Computed values

r2SCAN+rVV10 run on substrate-free HfO₂ film 6 cation layers thick, cut parallel to the (001) plane of the antipolar Pbca crystal, hkl in the 10.0 × 5.2 × 5.0 Å cell setting, 2 H₂O/52 Å² adsorbed on each face (remark: not checked against measurements; sensitive to the arrangement of H) finished: mean d(cation–OH) for OH bonded to 2 cations on the face with higher E_vac = 2.17 Å, mean Bader charge on OH coordinated to 2 cations on the higher-vacuum-level side = -0.68 e
r2SCAN+rVV10 run on slab model of the tetragonal ZrO₂ (110) surface (P42/nmc, free-standing, 4 cation layers), hkl in the 3.6 × 3.6 × 5.2 Å cell setting, 2 H₂O/26 Å² adsorbed on each face (remark: not checked against measurements) finished: mean surface M–(μ_2-OH) distance = 2.23 Å, mean QTAIM charge of surface OH with 2 nearest-neighbour cations = -0.69 e
r2SCAN+rVV10 run on unsupported 5-cation-layer (111) slab cleaved from ferroelectric o-Hf₀.₅Zr₀.₅O₂ (Pca21), polarization along the c axis, alternating Hf/Zr layers, coverage of 4 H₂O per 45 Å² on each surface (remark: not checked against measurements) finished: mean bond distance to the cations for 2-coordinate OH on the positively polarised face = 2.20 Å, mean q_Bader of OH bound to 2 cations (P+ surface) = -0.71 e, mean bond distance to the cations for 3-coordinate OH on the positively polarised face = 2.29 Å, mean q_Bader of OH bound to 3 cations (P+ surface) = -0.70 e, ⟨d(M–H₂O)⟩ for H₂O bound to 1 cation on the P+ face = 2.42 Å, mean Bader charge of H₂O ligands bound to 1 cation on the face at the positive end of the polarization = -0.01 e